Calculated properties

Crystal, Symmetry, System, Method, Mean density of states in a window of roughly ±0.2 eV centred on EF [states/eV per atom]
TiNbSi₂, "Immm, no. 71", "(100) surface, 3.6 Å thick film", PBEsol, 1.135